Calculated properties

harmonic transition-state theory on RPBE//rev-vdW-DF2 predicts that the reaction Co(Me-amd)* → Co(CH3NC(CH3)NCH2)* + H* on Al/Co-terminated CoAl(110) (Me-amd: N,N'-dimethylacetamidinate) (remark: the program warned about an electronic state) has a 300 °C reverse rate constant per site at unit coverages, log10(k/s⁻¹) of 3.2.

harmonic transition-state theory on r2SCAN+rVV10//rev-vdW-DF2 predicts that the reaction Cu(CH3N(CH3)CH2CH(CH2)O)(dmap)* → Cu(dmap)* + CH3N(CH3)CH2CH(CH2)O* on Al-terminated θ-CuAl2(001) (dmap: 1-dimethylamino-2-propoxide) (remark: the same calculation in rev-vdW-DF2 missed its lab check on barriers; the surface itself rearranges; the barrier may be too low, as DFT didn't follow the whole path) has a 300 °C reverse rate constant per site at unit coverages, log10(k/s⁻¹) of -4.0.

harmonic transition-state theory on rev-vdW-DF2 gives BHOH(ads) → BOH(ads) + H(ads) on the Ru(0001) surface (remark: this method missed its lab check on barriers) a 300 °C reverse rate constant per site at unit coverages, log10(k/s⁻¹) of 10.9.

harmonic transition-state theory on r2SCAN+rVV10//rev-vdW-DF2 predicts that Co–ligand bond scission in Co(CH₃N(CH₃)CH₂CHN(CH₃)CH₃)Cl₂* giving CoCl₂* + CH₃N(CH₃)CH₂CHN(CH₃)CH₃* over Si-terminated CoSi₂(111) (remark: the same calculation in rev-vdW-DF2 missed its lab check on barriers; the barrier may be far too high, as the path may not begin at the reactant's lowest pose; no saddle was found on the path) has a 300 °C reverse rate constant per site at unit coverages, log10(k/s⁻¹) of 1.2.

harmonic transition-state theory on rev-vdW-DF2 gives SiH₂Cl(ads) → SiH₂(ads) + Cl(ads) on the Mo(111) surface (remark: this method missed its lab check on barriers; no saddle was found on the path) a 300 °C reverse rate constant per site at unit coverages, log10(k/s⁻¹) of 6.1.

harmonic transition-state theory on rev-vdW-DF2 predicts that the reaction Mo((CH3)3CNH)(NH2)* → Mo((CH3)3CNH2)(NH)* on Mo/N-terminated β-Mo2N(001) (remark: this method missed its lab check on barriers) has a log10(k_−1/s⁻¹), reverse step, T = 300 °C of 4.2.

harmonic transition-state theory on RPBE//rev-vdW-DF2 gives *C₂H₄ → *CH₂CH + *H on CH₃C*-precovered Rh(111), 6.0 CH₃C* nm⁻² (slab area 1.01 × 10⁻¹⁴ cm² per cell) a 300 °C reverse rate constant per site at unit coverages, log10(k/s⁻¹) of 6.7.

harmonic transition-state theory on rev-vdW-DF2 gives the reaction TaH3(cyclo[CCHCHCHCH])(Cp)* → TaH3(Cp)* + cyclo[CCHCHCHCH]* on Si-terminated TaSi2(10-12) (remark: this method missed its lab check on barriers; the surface itself rearranges; the barrier may be too low, as DFT didn't follow the whole path) a 300 °C reverse rate constant per site at unit coverages, log10(k/s⁻¹) of 0.7.

harmonic transition-state theory on RPBE//rev-vdW-DF2 gives the reaction HMe-amd* → Me-amd* + H* on Al/Ni-terminated NiAl(110) (HMe-amd: N,N'-dimethylacetamidine, Me-amd: N,N'-dimethylacetamidinate) a 300 °C reverse rate constant per site at unit coverages, log10(k/s⁻¹) of 3.7 and a log10 of the reactive sticking coefficient at 300 °C of -10.1.

harmonic transition-state theory on RPBE//rev-vdW-DF2 gives SiBrCl* dissociation to SiBr* and Cl* on C54-phase TiSi₂(131) with mixed Si/Ti termination (indexed with a < b < c) (remark: a lower minimum than the products' lies just after the saddle) a 300 °C reverse rate constant per site at unit coverages, log10(k/s⁻¹) of 13.1.

harmonic transition-state theory on r2SCAN+rVV10//rev-vdW-DF2 gives the dissociation step Al(L)I* → Al(L)* + I* (L = N,N'-dimethylacetamidinate) on the Al/Rh-terminated RhAl(110) slab (Me-amd: N,N'-dimethylacetamidinate) (remark: the same calculation in rev-vdW-DF2 missed its lab check on barriers) a 300 °C reverse rate constant per site at unit coverages, log10(k/s⁻¹) of 8.5.

harmonic transition-state theory on r2SCAN+rVV10//rev-vdW-DF2 gives the reaction Mo(CO)6* → Mo(CO)5* + CO* on Si-terminated hexagonal MoSi2(10-11) (remark: the same calculation in rev-vdW-DF2 missed its lab check on barriers; the surface itself rearranges) a 300 °C reverse rate constant per site at unit coverages, log10(k/s⁻¹) of -10.1.